Calculated properties

silicon (100)-(2×1) surface with one OH group and one hydrogen atom per dimer and the groups lined up on one side of the row, band of the Si-O stretch of O bonded to Hf and Si (mixed with the Hf-O stretch of O bonded to Hf and Si; one mode per cell) at the reacting site after the step O-H* + HfCl4 → O-HfCl3* + HCl, 1.2 nm² cell by rev-vdW-DF2 (remark: the product may have lower forms) => ⟨d⟩ of the stretching bonds 1.666 Å
hydroxylated α-cristobalite SiO2(101) (single silanols, 4.9 OH/nm²), band of the O-H stretch of OH bonded to Ru and Si (one mode per cell) at the reacting site after the step O-H* + RuCp2 → O-Ru(C5H5)* + CpH, 1.6 nm² cell by rev-vdW-DF2 (remark: the product may have lower forms) => ⟨d⟩ of the stretching bonds 0.974 Å
amorphous HfO2 with a surface F coverage of 6.7 nm⁻², band of the Hf-F stretch of F bonded to two Hf (mixed with the skeletal bend at Hf bonded to four F and three O; 2 modes per cell), 1.2 nm² cell by rev-vdW-DF2 (remark: one small patch, and a learned potential made the glass) => ⟨d⟩ of the stretching bonds 2.076 Å
otherwise H-covered Ge(110), band of the Si-H stretch of SiH bonded to two Cl and Ge (one mode per cell) at the reacting site after the step SiH2Cl2(g) → SiHCl2* + H* (at two bonded surface atoms (bare Ge and bare Ge)), 1.4 nm² cell by PBEsol (remark: the product may have lower forms) => ⟨d⟩ of the stretching bonds 1.494 Å
clean Si0.75Ge0.25(001)-2×1, band of the Si-Si stretch of SiH2 bonded to Si (one mode per cell) at the reacting site after the step Si2H6(g) → Si2H5* + H* (at the two atoms of one dimer (bare Si and bare Si)), 2.4 nm² cell by r2SCAN+rVV10 (remark: the product may have lower forms) => ⟨d⟩ of the stretching bonds 2.348 Å, Cartesian interatomic force constant along the bond 9.2 eV/Å², band composition (share of the assigned motion) 69 %
pristine α-Al2O3(0001), band of the C-H stretch of CH3 bonded to N (the 2nd highest in wavenumber of 3 such; 2 modes per cell) at the reacting site after the step SiMe3(NMe2) → SiMe3* + NMe2*, 1.4 nm² cell by PBEsol (remark: the product may have lower forms) => ⟨d⟩ of the stretching bonds 1.115 Å
β-Si3N4(0001) with 6.0 NH2 and 6.0 NH per nm², band of the N-H stretch of NH bonded to two Si (the higher in wavenumber of 2 such; one mode per cell) at the reacting site after the step N-H* + Hf(OMe)4 → N-Hf(OMe)3* + MeOH, 1.5 nm² cell by r2SCAN+rVV10 (remark: the product may have lower forms) => ⟨d⟩ of the stretching bonds 1.014 Å, Cartesian interatomic force constant along the bond 40.7 eV/Å²
adsorbate-free Ru(0001), band of the B-Cl stretch of Cl bonded to B and Ru (mixed with the Ru-B stretch of B bonded to two Cl and three Ru; one mode per cell) at the reacting site after the step BCl3 → BCl2* + Cl*, 1.0 nm² cell by r2SCAN+rVV10 (remark: the product may have lower forms) => ⟨d⟩ of the stretching bonds 1.885 Å, Cartesian interatomic force constant along the bond 6.2 eV/Å², band composition (share of the assigned motion) 47 %
otherwise H-covered 3C-SiC(001)-2×1, band of the C-C stretch of CH bonded to C and Si (one mode per cell) at the reacting site after the step C2H2(g) → C2H2* (at the two atoms of one dimer (bare Si and bare Si)), 1.5 nm² cell by PBEsol (remark: the product may have lower forms) => ⟨d⟩ of the stretching bonds 1.363 Å
GaN(0001), with NH2 on three in four of the top Ga atoms and NH3 on the rest, band of the less bonded N-H stretch of hydrogen-bonded NH2 bonded to Ga (3 modes per cell), 1.0 nm² cell by PBEsol (remark: the slab has an unscreened polarization field) => ⟨d⟩ of the stretching bonds 1.029 Å
hydroxylated monoclinic ZrO2(-111) slab carrying 4.5 bridging OH groups per square nanometer, band of the O-H stretch of OH bonded to two Zr (the higher in wavenumber of 2 such; one mode per cell) at the reacting site after the step O-H* + MoO2Cl2 → O-MoO2Cl* + HCl, 1.3 nm² cell by rev-vdW-DF2 (remark: the product may have lower forms) => ⟨d⟩ of the stretching bonds 0.971 Å
clean Si0.5Ge0.5(001)-2×1, band of the Si-Ge stretch of GeH3 bonded to Si (mixed with the motion of the slab's own bonds; one mode per cell) at the reacting site after the step GeH4(g) → GeH3* + H* (at the two atoms of one dimer (bare Si and bare Si)), 2.5 nm² cell by PBEsol (remark: the product may have lower forms) => ⟨d⟩ of the stretching bonds 2.375 Å